Calculated properties

crystal, case, functional, remark, result
clean (001)-oriented C54 TiSi2 surface, "surface Si atom (bonded to Si and 2 Ti, and to O and C of the adsorbate; 0.2 Å below the adsorbate-free surface's top heavy atom) beside reacted Mo(CO)6 (split into C6MoO5 (on Si and Ti) and O (on Si and Ti)), coverage 0.64 per nm²", r²SCAN ΔSCF on r²SCAN+rVV10 geometries, "its lab check passed, but had no case like this; the thin slab distorts; the surface is metastable, as it has a lower form; other products may be lower", "core-level Si 2p3/2 binding energy (from the Fermi level, calibrated to one measured line) 100.10 eV; core-level Si 2p3/2 binding-energy shift (relative to the substrate's own line) 1.12 eV; initial-state part of the Si 2p3/2 shift (relative to the substrate's own line) 0.80 eV; final-state (screening) part of the Si 2p3/2 shift (relative to the substrate's own line) 0.32 eV"
"dimerized Si(100) (2×1) with a monolayer of F, one on each dimer atom", "surface Si atom (bonded to F and 2 Si, and to F of the adsorbate; 1.5 Å below the adsorbate-free surface's top heavy atom) beside reacted NF3 (split into N (on Si) and 3 × F (on Si)), coverage 0.85 per nm²", r²SCAN ΔSCF on r²SCAN+rVV10 geometries, other products may be lower, "core-level Si 2p3/2 binding energy (from the vacuum level of the adsorbate-free surface, calibrated to one measured line) 107.73 eV; core-level Si 2p3/2 binding-energy shift (relative to the substrate's own line) 2.19 eV; initial-state part of the Si 2p3/2 shift (relative to the substrate's own line) 1.24 eV; final-state (screening) part of the Si 2p3/2 shift (relative to the substrate's own line) 0.95 eV"
hydroxylated m-ZrO2(-111) at a bridging OH coverage of 4.5 nm⁻², "Si atom (bonded to H and 3 N) of intact adsorbed SiH(NMe2)3, coverage 0.75 per nm²", PBEsol ΔSCF on r²SCAN+rVV10 geometries, "its lab check passed, but had no case like this; a bond of the surface opens", "core-level Si 2p3/2 binding energy (from the vacuum level of the adsorbate-free surface, calibrated to one measured line) 106.33 eV"
NH-terminated TiN(111) (1 ML of NH on the sites of the next N layer), "Si atom (in Cl3Si; bonded to 3 Cl, and to N of the surface) of the adsorbed product of the step N-H* + SiCl4 → N-SiCl3* + HCl, coverage 1.08 per nm²", RPBE ΔSCF on r²SCAN+rVV10 geometries, "its lab check passed, but had no case like this; an idealized termination; the product may have lower forms", "core-level Si 2p3/2 binding energy (from the Fermi level, calibrated to one measured line) 102.67 eV"
α-cristobalite SiO2(101) with 2.4 OSiMe3 and 2.4 OH per nm², "surface Si atom (bonded to O and 2 C, and to Si of the adsorbate; 1.4 Å below the adsorbate-free surface's top heavy atom) beside reacted SiCl2 (turned into CH3Cl2Si (with CH3 from the slab, on Si)), coverage 0.61 per nm²", PBEsol ΔSCF on r²SCAN+rVV10 geometries, "its lab check passed, but had no case like this; one of several forms of this termination; other products may be lower", "core-level Si 2p3/2 binding energy (from the vacuum level of the adsorbate-free surface, calibrated to one measured line) 105.65 eV; core-level Si 2p3/2 binding-energy shift (relative to the substrate's own line) -1.93 eV"
OH-covered 4H-SiC (0001) face (one OH per topmost silicon atom), "Si atom (in SiH3; bonded to 3 H, and to O of the surface) of the adsorbed product of the step O-H* + SiH3(NiPr2) → O-SiH3* + HNiPr2, coverage 1.02 per nm²", HSE06 ΔSCF on r²SCAN+rVV10 geometries, "its lab check passed, but had no case like this; an idealized termination; the product may have lower forms", "core-level Si 2p3/2 binding energy (from the vacuum level of the adsorbate-free surface, calibrated to one measured line) 106.33 eV; core-level Si 2p3/2 binding-energy shift (relative to the substrate's own line) 0.87 eV"
hydroxylated anatase TiO2 (001) facet with 4.7 singly coordinated OH groups per nm², "Si atom (in H2ISi; bonded to 2 H and I, and to O of the surface) of reacted SiH2I2 (split into H2ISi (on O) and I (on Ti)), coverage 0.78 per nm²", HSE06 ΔSCF on r²SCAN+rVV10 geometries, "its lab check passed, but had no case like this; the real surface's full reconstruction is left out; other products may be lower", "core-level Si 2p3/2 binding energy (from the vacuum level of the adsorbate-free surface, calibrated to one measured line) 106.84 eV"
clean GaN(10-10), "Si atom (in Cl3Si; bonded to 3 Cl, and to N of the surface) of reacted SiCl4 (split into Cl3Si (on Ga and N) and Cl (on Ga)), coverage 1.01 per nm²", HSE06 ΔSCF on r²SCAN+rVV10 geometries, "its lab check passed, but had no case like this; other products may be lower", "core-level Si 2p3/2 binding energy (from the vacuum level of the adsorbate-free surface, calibrated to one measured line) 108.32 eV"
bare (010) face of beta-Ga2O3, "Si atom (in C4H12N2Si; bonded to 2 N, and to 2 O of the surface) of reacted SiH(NMe2)3 (split into C4H12N2Si (on Ga and O), H (on Ga) and C2H6N (on Ga)), coverage 0.73 per nm²", HSE06 ΔSCF on r²SCAN+rVV10 geometries, "its lab check passed, but had no case like this; the surface is metastable, as it has a lower form; other products may be lower", "core-level Si 2p3/2 binding energy (from the vacuum level of the adsorbate-free surface, calibrated to one measured line) 108.14 eV"
"NH2-, OH- and NH-terminated amorphous Si2N2O (1.7, 3.4 and 3.4 per nm², respectively)", "surface Si atom (bonded to 2 O and N, and to O of the adsorbate; 1.8 Å below the adsorbate-free surface's top heavy atom) beside the adsorbed product of the step NH2* + H2O2 → OOH* + NH3, coverage 0.85 per nm²", PBEsol ΔSCF on r²SCAN+rVV10 geometries, "its lab check passed, but had no case like this; one small patch, and a learned potential made the glass; the surface is metastable, as it has a lower form; the product may have lower forms", "core-level Si 2p3/2 binding energy (from the vacuum level of the adsorbate-free surface, calibrated to one measured line) 107.02 eV; core-level Si 2p3/2 binding-energy shift (relative to the substrate's own line) 0.56 eV"
"hydroxylated hexagonal (wurtzite) ZnO(10-10) with terminal OH at 3.0, bridging OH at 3.0 and H2O at 3.0 per nm²", "Si atom (in C3H9Si; bonded to 3 C, and to O of the surface) of reacted SiMe3Cl (split into C3H10OSi (with OH from the slab, with no bond to the surface) and Cl (on Zn)), coverage 0.75 per nm²", PBEsol ΔSCF on r²SCAN+rVV10 geometries, "its lab check passed, but had no case like this; other products may be lower", "core-level Si 2p3/2 binding energy (from the vacuum level of the adsorbate-free surface, calibrated to one measured line) 105.60 eV"
bare (0001) face of beta-Si3N4, "surface Si atom (bonded to 3 N, and to C of the adsorbate; 0.2 Å below the adsorbate-free surface's top heavy atom) beside reacted dicobalt hexacarbonyl tert-butylacetylene (split into C12H9Co2O6 (on N and Si) and H (on N)), coverage 0.67 per nm²", r²SCAN ΔSCF on r²SCAN+rVV10 geometries, "its lab check passed, but had no case like this; the surface is metastable, as it has a lower form; other products may be lower", "core-level Si 2p3/2 binding energy (from the vacuum level of the adsorbate-free surface, calibrated to one measured line) 107.25 eV; core-level Si 2p3/2 binding-energy shift (relative to the substrate's own line) 0.44 eV; initial-state part of the Si 2p3/2 shift (relative to the substrate's own line) 0.63 eV; final-state (screening) part of the Si 2p3/2 shift (relative to the substrate's own line) -0.19 eV"
amorphous HfO2 with 6.7 F atoms/nm², "Si atom (bonded to 3 H and Si; one of 2 alike) of intact adsorbed Si2H6, coverage 0.84 per nm²", PBEsol ΔSCF on r²SCAN+rVV10 geometries, "its lab check passed, but had no case like this; one small patch, and a learned potential made the glass; the surface is metastable, as it has a lower form", "core-level Si 2p3/2 binding energy (from the vacuum level of the adsorbate-free surface, calibrated to one measured line) 106.60 eV"